{"formula": "Mn3FeAl4", "sg": "P4/mmm", "case": "Ru substituting for Fe, 1 in 4", "xc": "GGA-PBEsol", "density of states within about 0.4 eV of the Fermi energy [states/eV per atom]": 0.857, "spin polarization near the Fermi level [%]": -46.19, "net spin magnetic moment per cell [μB]": 23.99, "highest spin moment of any atom [μB]": 2.110}
{"formula": "Au6Ag2Zn3", "sg": "C2/m, No. 12", "case": "Hg(Ag) center, 1 in 6", "xc": "r2SCAN+SOC", "density of states within about 0.4 eV of the Fermi energy [states/eV per atom]": 0.241}
{"formula": "HfZr3P4", "sg": "P3m1, No. 156", "xc": "AM05", "density of states within about 0.4 eV of the Fermi energy [states/eV per atom]": 0.299}
{"formula": "TiIr2Al8", "sg": "Immm, No. 71", "xc": "rVV10", "remark": "doubtful: the average over energy may be far from the value at the Fermi level itself, and can even change the other way", "density of states within about 0.4 eV of the Fermi energy [states/eV per atom]": 0.346}
{"formula": "Sr2AgCu3P4", "sg": "C222, No. 21", "case": "Mn(Cu) center (5-fold site), 1 in 9", "xc": "r2SCAN+rVV10", "density of states within about 0.4 eV of the Fermi energy [states/eV per atom]": 0.312}
{"formula": "Sc6IrTe2", "sg": "P31m, No. 157", "xc": "vdW-DF3-opt2", "density of states within about 0.4 eV of the Fermi energy [states/eV per atom]": 1.063}
{"formula": "δ-Pd2Al3", "sg": "P-3m1, No. 164", "case": "Ag(Pd) center, 5.56% Ag", "xc": "r2SCAN+rVV10", "density of states within about 0.4 eV of the Fermi energy [states/eV per atom]": 0.221}
{"formula": "L12 NbRu3", "xc": "MVS", "density of states within about 0.4 eV of the Fermi energy [states/eV per atom]": 1.079}
{"formula": "W3Mo5", "sg": "Pmm2, No. 25", "case": "Cr(Mo) center (site 4 of 5), 10% Cr", "xc": "GGA-PBEsol", "density of states within about 0.4 eV of the Fermi energy [states/eV per atom]": 0.576}
{"formula": "Ta7Nb9", "sg": "Pm-3m", "case": "neutral Ta vacancy (site 2 of 3), 32-atom cell", "xc": "optB86b-vdW", "density of states within about 0.4 eV of the Fermi energy [states/eV per atom]": 1.230}
{"formula": "La2Rh3Ge", "sg": "P6_3/mmc, No. 194", "xc": "r²SCAN", "density of states within about 0.4 eV of the Fermi energy [states/eV per atom]": 0.649}
{"formula": "Pt6AuIn", "sg": "P4/mmm", "case": "neutral Pt-on-In antisite, 32-atom cell", "xc": "r²SCAN", "density of states within about 0.4 eV of the Fermi energy [states/eV per atom]": 0.896}
{"formula": "Nb3MoAl2C2", "sg": "P3m1, No. 156", "case": "vanadium substitutional on niobium (site 1 of 3), 1 in 12", "xc": "rev-vdW-DF2", "density of states within about 0.4 eV of the Fermi energy [states/eV per atom]": 0.421}
{"formula": "Ag2IrF6", "sg": "P-31m, No. 162", "xc": "TM", "density of states within about 0.4 eV of the Fermi energy [states/eV per atom]": 0.597, "spin polarization near the Fermi level [%]": -51.07, "highest spin moment of any atom [μB]": 0.646}
{"formula": "ScZnGa5", "sg": "P4/mmm", "case": "neutral Ga interstitial, 28-atom cell", "xc": "HSE", "density of states within about 0.4 eV of the Fermi energy [states/eV per atom]": 0.296}
{"formula": "Ir3Zn7", "sg": "P-1, No. 2", "case": "Al(Zn) center (site 4 of 4), 1 in 21", "xc": "GGA-PBEsol", "density of states within about 0.4 eV of the Fermi energy [states/eV per atom]": 0.332}
{"formula": "B2 WMo", "xc": "r²SCAN", "density of states within about 0.4 eV of the Fermi energy [states/eV per atom]": 0.482}
{"formula": "Y4HfN5", "sg": "I4/m, No. 87", "xc": "BEEF-vdW", "density of states within about 0.4 eV of the Fermi energy [states/eV per atom]": 0.145}
{"formula": "TiNbCN", "sg": "C2/m, No. 12", "case": "Sn(Ti) center (next to 5 C and 1 N), 1 in 12", "xc": "HSE", "density of states within about 0.4 eV of the Fermi energy [states/eV per atom]": 0.275}
{"formula": "Zr6PtPd", "sg": "Pm-3, No. 200", "case": "neutral V(Pt) center, 32-atom cell", "xc": "r2SCAN+SOC", "density of states within about 0.4 eV of the Fermi energy [states/eV per atom]": 1.097}
{"formula": "Zr8CrFe2Pt", "sg": "C222, No. 21", "xc": "optPBE-vdW", "density of states within about 0.4 eV of the Fermi energy [states/eV per atom]": 1.251, "spin polarization near the Fermi level [%]": -1.08}
{"formula": "Fe6CoPtNi4", "sg": "Cm", "case": "neutral Pt-on-Ni antisite (site 1 of 4), 36-atom cell", "xc": "HSE", "density of states within about 0.4 eV of the Fermi energy [states/eV per atom]": 0.344, "spin polarization near the Fermi level [%]": -37.03, "net spin magnetic moment per cell [μB]": 70.61, "highest spin moment of any atom [μB]": 3.379}
{"formula": "Mg2RhAl4Ge2", "sg": "C2/m, No. 12", "case": "Zn(Al) center, 1 in 16", "xc": "BLYP", "density of states within about 0.4 eV of the Fermi energy [states/eV per atom]": 0.212}
{"formula": "Nb2Mo2AlC3", "sg": "P63/mmc", "case": "Cd substituting for Al, 16.7% Cd", "xc": "HSE", "density of states within about 0.4 eV of the Fermi energy [states/eV per atom]": 0.315}